ordered Zr0.5Hf0.5N (#59), lattice fixed to that of ZrTiN2
functional: GGA-PBE
DOS near EF (about ±0.2 eV): 0.288 states/eV per atom

Ni2SeS (P-6m2), +2% uniaxial strain along [1-100]
functional: GGA-PBE
DOS near EF (about ±0.2 eV): 0.662 states/eV per atom
average electron speed at the Fermi level: 3.544 10⁵ m/s
strain energy: 1.111 meV per atom
axial stress under uniaxial loading (tensile positive): 1.198 GPa

Si5C3Ge2 (I-4m2), -1.5% biaxial strain in the (001) plane
functional: GGA-PBEsol
DOS near EF (about ±0.2 eV): 0.234 states/eV per atom
strain energy: 3.876 meV per atom
mean in-plane stress (negative in compression): -3.189 GPa

Ni2Cu3 (C2/m), -0.75% biaxial strain in the (100) plane
functional: GGA-PBE
remark: doubtful
DOS near EF (about ±0.2 eV): 0.766 states/eV per atom

intermetallic MnRu6Al (#123), lattice fixed to that of MnNi6Al
functional: revPBE
DOS near EF (about ±0.2 eV): 1.021 states/eV per atom
spin polarization near EF: 2.92 %
highest spin moment of any atom: 1.040 μ_B

CMoNTa (#160)
functional: GGA-PBEsol
DOS near EF (about ±0.2 eV): 0.347 states/eV per atom
average electron speed at the Fermi level: 5.800 10⁵ m/s

intermetallic Mg2AuIn (#25), (010) biaxial strain, ε = +2%
functional: GGA-PBEsol
DOS near EF (about ±0.2 eV): 0.347 states/eV per atom
average electron speed at the Fermi level: 9.936 10⁵ m/s

ordered Cd0.5Zn2.5As2 (#111), lattice fixed to that of CdZn5P4
functional: DFT-LDA
remark: doubtful
DOS near EF (about ±0.2 eV): 0.147 states/eV per atom

intermetallic AgCu2Ni (#216), lattice fixed to that of AgCu2Al
functional: DFT-LDA
DOS near EF (about ±0.2 eV): 0.462 states/eV per atom
average electron speed at the Fermi level: 5.759 10⁵ m/s
highest spin moment of any atom: 0.000 μ_B

MoN (P63/mmc)
functional: GGA-PBE
DOS near EF (about ±0.2 eV): 0.384 states/eV per atom

NbS2Se2W, atomically thin sheet, -1.5% in-plane biaxial strain
functional: r2SCAN+rVV10
DOS near EF (about ±0.2 eV): 0.520 states/eV per atom

γ′-Co3W
functional: GGA-PBE
DOS near EF (about ±0.2 eV): 0.702 states/eV per atom
average electron speed at the Fermi level: 2.323 10⁵ m/s
spin polarization near EF: -12.92 %
highest spin moment of any atom: 0.290 μ_B